First-principles data

LiAgCu4Ga2S8 in Amm2, no. 38 | DFT (PBEsol) | calculated density: 4.296 g/cm3 | average nearest-neighbor distance ⟨d_NN⟩: 2.265 Å | lattice parameter a: 7.577 Å | unit-cell parameter b: 7.584 Å | unit-cell parameter c: 10.29 Å | mean nearest-neighbour (NN) distance of silver for a coordination number of 4: 2.430 Å
CsCaP in P4/nmm | BEEF-vdW | theoretical widest band gap in the vicinity of the Fermi level: 1.693 eV | theoretical gap between the highest occupied and lowest unoccupied levels: 1.693 eV
IrCoNi2Al4 in I4mm, no. 107, neutral antisite Al on the Ir sublattice, 32-atom cell | r2SCAN meta-GGA | average outward displacement of the defect's nearest neighbors: 0.032 Å | largest displacement of a host atom: 0.104 Å
Ru5Pt7 in Cm, no. 8, neutral interstitial C atom, 36-atom cell | DFT (PBEsol) | near-Fermi-level density of states (DOS, window half-width ≈ 0.4 eV): 1.010 states/eV per atom